Computed values

C (Fd-3m), Pd migration by the interstitial mechanism, path: the lowest for long-range travel, charge 0 / r2SCAN (remark: a rival form or path lies close; it may have changed its form; this method missed its lab check) / E_m at -2% biaxial (001) in-plane strain, most favourable orientation: 4.499 eV / E_m at +2% biaxial (001) in-plane strain, most favourable orientation: 4.737 eV